Computed values

Σ21 (4-21)[11-2] symmetric tilt grain boundary in fluorite NiSi2; r2SCAN; minimum Ni-Ni distance 2.41 Å; minimum Ni-Si distance 2.21 Å; minimum Si-Si distance 2.44 Å